DFT results

## tetragonal Ti2CN (I41/amd, #141), gallium-for-carbon substitution (GaC), an ordered alloy
DFT-r2SCAN results
Ga Bader charge: -0.92 e
local magnetic moment on Ga: 0 μ_B
relaxation volume: 11.6 Å³
d_min(Ga-Ti): 2.32 Å

## tetragonal (P42/nmc) ZrO2:Nd with Nd at a cation-site fraction of 6.25% and compensating V_O at an O-site fraction of 1.56%, clamped to the polar phase's (001) plane at 0% biaxial strain, in its own lowest orientation, one quasi-random Zr30Nd2O63 cell
DFT (LDA) results
remark: the same calculation in r2SCAN+rVV10 missed its lab check
εr^S (static, mean): 40.8
static relative permittivity perpendicular to the film plane, strain held fixed, 4-fold axis lying in the plane: 47.4
lowest principal static κ at fixed strain: 22.4
intermediate principal value of the clamped static dielectric tensor: 43.9
largest principal static relative permittivity ε^S: 56.1